Calculated properties

* CuPdO₂ in P4₂/mmc, temperature: 300: r²SCAN+U four-phonon contribution to the total scattering rate of heat-carrying phonons at 300 K (BTE, r2SCAN+U) 8.9 %, Λ50 (r2SCAN+U phonon BTE, 300 K) 157.9 nm, gain in phonon thermal conductivity at 300 K with a single isotope per element (r2SCAN with a Hubbard U) 5.8 %